Simulation summary

Co5Pt4H (I-4m2), u: 7.0, double counting: fixed, kelvin: 600
functional: PBEsol+DMFT at 600 K with U = 7 eV and a fixed double counting
magnetic-ion contribution to the states at the poorer edge of the DMFT gap (0 if there is no gap or a wide band sets it): 0.0 %

Na2ZnAs (Cmcm)
functional: PBE
calculated energy band gap: 0.00 eV

hexagonal TbMgIn (No. 189)
functional: PBE
shear elastic modulus: 39 GPa
modulus of elasticity in tension: 94 GPa

Pb2InBr5 (I4/mcm)
functional: HSE06
calculated minimum direct energy gap: 3.32 eV